{"compound": "chalcopyrite CuGaSe2(110)", "system": "film 7.8 angstroms in thickness", "method": "DFT (LDA)", "E_surf [J/m²]": 0.54}